Within OFR2, Lu4Te3S4 (C2/m, no. 12) (remark: doubtful: it includes the strain energy of another functional's geometry) is found to have an E_f of -1.76 eV atom⁻¹.
Within DFT-r2SCAN, RbCd4P2As (R-3m, no. 166) is found to have an E_f of -0.31 eV atom⁻¹.
Within PET-OMat-S (machine-learned potential), PbHgSSe (P3m1, no. 156) is found to have an E_f of -0.24 eV atom⁻¹.
Within r²SCAN+D4, C10H4As2S2 (P2_1/c, no. 14) is found to have an E_f of 0.34 eV atom⁻¹.
Within rev-vdW-DF2, NiPdSn2S6 (Cm, no. 8) is found to have an E_f of -0.40 eV atom⁻¹.
Within PET-OMat-S (machine-learned potential), Zr3Sn (I-4, no. 82) is found to have an E_f of -0.33 eV atom⁻¹.
AsSe2 (R-3m, no. 166) was studied in SevenNet-0 (machine-learned potential) (remark: doubtful: it includes the strain energy of another functional's geometry), where its E_f equals -0.08 eV atom⁻¹.
C2H9N5O7 (P-1) was studied in r²SCAN+D3(BJ), where its E_f equals -0.29 eV atom⁻¹.
Within DFT-HSE06, Ni5GeAs (P4/mmm) is found to have an E_f of -0.29 eV atom⁻¹.
AlPb2NbO6 (Amm2, no. 38) was studied in AM05 (remark: doubtful: it includes the strain energy of another functional's geometry), where its E_f equals -2.19 eV atom⁻¹.
C5H4Cl2OS2 (C2/c, no. 15) was studied in r²SCAN+D3(BJ)-ATM, where its E_f equals -0.25 eV atom⁻¹.
Hf2MoSiC4 (P3m1, no. 156) (P3m1 ordering, 30% unlike pairs) was studied in PET-MAD-S 1.6 (machine-learned potential), where its E_f equals -0.08 eV atom⁻¹.
W5Co2Ni5 (C2/m, no. 12) was studied in DFT-HSE06 (remark: doubtful: it includes the strain energy of another functional's geometry), where its E_f equals 0.34 eV atom⁻¹.
Within DFT-PBEsol, Sc2TiC3 (P-3m1, no. 164) is found to have an E_f of -0.44 eV atom⁻¹.
Ta2V3Rh (R-3m, no. 166) was studied in AM05, where its E_f equals -0.27 eV atom⁻¹.
Within DFT-HSE06, LiHg2TlTe4 (I-42m, no. 121) is found to have an E_f of -0.42 eV atom⁻¹.
Within DFT-HSE06, RbPbI3 (R-3c, no. 167) is found to have an E_f of -1.16 eV atom⁻¹.
Within PET-OMat-S (machine-learned potential), Ti2ZrMoC4 (C2/m) is found to have an E_f of -0.66 eV atom⁻¹.
Within DFT-HSE06, NbAu2Co (P4/mmm, no. 123) (remark: doubtful: the cell isn't fully relaxed) is found to have an E_f of 0.09 eV atom⁻¹.
Within DFT-HSE06, CsGeO (I4/mmm, no. 139) (remark: doubtful: it includes the strain energy of another functional's geometry) is found to have an E_f of -0.76 eV atom⁻¹.
Within DFT-PBEsol, Mn2Co3Si (P6_3/mmc, no. 194) is found to have an E_f of -0.16 eV atom⁻¹.
TaWCu2Rh2 (Imm2) was studied in PET-OMat-S (machine-learned potential), where its E_f equals 0.02 eV atom⁻¹.
Within vdW-DF-cx, SnGe12Pb3 (Pm, no. 6) (remark: doubtful: it includes the strain energy of another functional's geometry) is found to have an E_f of 0.15 eV atom⁻¹.
Nb2Ga3 (Cmcm, no. 63) was studied in DFT-r2SCAN (remark: doubtful: it includes the strain energy of another functional's geometry), where its E_f equals -0.19 eV atom⁻¹.
Within RPA@r²SCAN, CaNi2AlSi (I-4m2, no. 119) is found to have an E_f of -0.40 eV atom⁻¹.
Within DFT-r2SCAN, Nb2Ru3Mo4 (P-3m1) is found to have an E_f of 0.08 eV atom⁻¹.
ZrO2 (P3_121, no. 152) was studied in DFT-r2SCAN, where its E_f equals -3.40 eV atom⁻¹. Measurements on ZrO2 (monoclinic, P21/c) find a formation enthalpy of -1101 kJ/mol.
černýite (Cu2CdSnS4) was studied in DFT-PBEsol, where its E_f equals -0.44 eV atom⁻¹.
HfTiNbGa (P4mm) was studied in DFT-HSE06, where its E_f equals -0.26 eV atom⁻¹.
Pt4Au3Sn (I4/mmm) was studied in DFT-r2SCAN, where its E_f equals -0.12 eV atom⁻¹.
Within MACE-MPA-0 (machine-learned potential), PtAgRu6 (P2/m) is found to have an E_f of 0.19 eV atom⁻¹.
Within WC, FeTlAl (I4mm, no. 107) (remark: doubtful: it includes the strain energy of another functional's geometry) is found to have an E_f of 0.33 eV atom⁻¹.